α-cristobalite SiO2(101) with 4.9 single silanols per nm², reaction O-H* + AlEt3 → O-AlEt2* + C2H6 (first ligand exchange), 1.63 nm² cell by ωB97M-V//r²SCAN+rVV10 (remark: not checked against measurements) => adsorption energy of the reactant before it reacts (negative values mean binding) -1.34 eV, reaction energy from separated reactants to separated products -2.13 eV, ΔE$_{rxn}$ from the separated reactants to the separated products, at the most favourable site found -2.85 eV, energy change from separated reactants to products still adsorbed on the surface -2.52 eV, desorption energy E$_{des}$ (gaseous product) 0.39 eV
ZnO(10$\bar{1}$0) (wurtzite, P6_3mc, clean surface), etch step COF2(g) → COF (on 1 O and 1 Zn) + F (on 2 Zn) (COF2 breaking its C-F bond), lateral cell size: 1.34 nm² by rev-vdW-DF2//r²SCAN+rVV10 (remark: not checked against measurements; the path starts from an adduct) => ΔE$_{ads}$ prior to reaction (< 0 when bound) -1.20 eV
amorphous Si$_{3}$N$_{4}$ terminated with 4.3 F atoms and 4.3 NH groups per nm², etch step (*N)2SiF2 + FNO(g) → (*N)SiF3 + *N(NO) (FNO breaking the Si-N back bond; once the site has reacted with 1 HF), at the Si atom initially bonded to two F (1.58, 1.58 Å) and two N (1.72, 1.74 Å), 1.72 Å bond cleaved, 1.16 nm² surface cell by RPBE//r²SCAN+rVV10 (remark: not checked against measurements; one patch of a glass that a learned potential made; one site of one small amorphous model; the surface is metastable, as it has a lower form) => ΔE$_{ads}$ prior to reaction (< 0 when bound) -0.05 eV, E(product) − E(separated reactants) at the best site found -0.89 eV
Si(001)-(2×1)-H surface with SB steps (unrebonded), reaction GeH2(g) + H* → GeH3* (insertion in a surface bond) at a surface Si atom at a step's edge, 4.73 nm² simulation cell by HSE06-D3(BJ)//r²SCAN+rVV10 (remark: not checked against measurements) => adsorption energy of the reactant before it reacts (negative values mean binding) -1.09 eV, energy of the product relative to the separated reactants -2.19 eV
4H-SiC(11$\bar{2}$0) with H on all other sites, reaction SiH2Cl2(g) → SiHCl2* + H* (dissociative adsorption; SiHCl2 goes to the C atom and H to the Si atom) at two bonded surface atoms (bare Si and bare C), 1.07 nm² simulation cell by r²SCAN+rVV10 (remark: not checked against measurements) => adsorption energy of the reactant before it reacts (negative values mean binding) -0.50 eV, energy of the product relative to the separated reactants -2.46 eV
β-ZrF4(100), ligand transfer F* + AlCl3 → Cl* + AlFCl2, which hands Cl to a top Zr atom (originally bonded to 6 F), 1.54 nm² cell by RPBE//r²SCAN+rVV10 (remark: not checked against measurements) => ΔE$_{ads}$ before reaction (negative if bound) 0.05 eV, reaction energy from the separated reactants to the separated products 0.17 eV, reaction energy with products still adsorbed, relative to the separated reactants 0.04 eV, desorption energy of the product molecule 0.13 eV
hydroxylated monoclinic ZrO$_{2}$($\bar{1}$11) surface with a bridging OH density of 4.5 nm⁻², reaction O-H* + TiCl4 → O-TiCl3* + HCl (first ligand exchange), 1.33 nm² simulation cell by r²SCAN+rVV10 (remark: not checked against measurements) => adsorption energy of the reactant before it reacts (negative values mean binding) -2.87 eV, reaction energy from separated reactants to separated products -1.94 eV, energy change from separated reactants to products still adsorbed on the surface -2.39 eV, desorption energy E$_{des}$ (gaseous product) 0.45 eV
clean bixbyite In$_{2}$O$_{3}$(111), ligand transfer O* + COF2 → O-COF* + F*, which hands F to a top In atom (originally bonded to 5 O), in-plane supercell area: 1.78 nm2 by r²SCAN+rVV10 (remark: not checked against measurements) => ΔE$_{ads}$ before reaction (negative if bound) -1.52 eV, E(product) − E(separated reactants) -1.48 eV
bare amorphous Al2O3, reaction SiMe3(NMe2) → SiMe3* + NMe2* (dissociative adsorption), 1.11 nm² cell by HSE06-D3(BJ)//r²SCAN+rVV10 (remark: not checked against measurements; one patch of a glass that a learned potential made) => ΔE$_{ads}$ of the pre-reaction complex (negative when bound) -1.98 eV, energy of reaction from isolated reactants to product -2.30 eV, reaction energy (from the separated reactants to the product, at the best site found) -2.81 eV
bare Re(0001), etch step CH3Cl(g) → CH3 (on 3 Re) + Cl (on 3 Re) (CH3Cl breaking its C-Cl bond), 1.05 nm² cell by rev-vdW-DF2//r²SCAN+rVV10 (remark: not checked against measurements; its electronic state is in doubt) => ΔE$_{ads}$ before reaction (negative if bound) -0.59 eV
AlN(10-10), with one NH2 on each top Al and one H on each top N, reaction N-H* + MgCp2 → N-Mg(C5H5)* + CpH (first ligand exchange), 0.93 nm² cell by RPBE//r²SCAN+rVV10 (remark: not checked against measurements) => adsorption energy of the reactant before it reacts (negative values mean binding) 0.72 eV, reaction energy from separated reactants to separated products 0.50 eV, ΔE$_{rxn}$ from the separated reactants to the separated products, at the most favourable site found 0.35 eV, energy change from separated reactants to products still adsorbed on the surface 1.28 eV, desorption energy E$_{des}$ (gaseous product) -0.77 eV
bare α-MoO3(010), ligand transfer O* + COF2 → O-COF* + F*, which hands F to a top Mo atom (originally bonded to 6 O), 1.29 nm² cell by ωB97M-V//r²SCAN+rVV10 (remark: not checked against measurements; the slab may be too thin) => ΔE$_{ads}$ before reaction (negative if bound) -0.29 eV, E(product) − E(separated reactants) 0.40 eV, best-site reaction energy, ΔE$_{r}$, with the separated reactants as the zero of energy 0.24 eV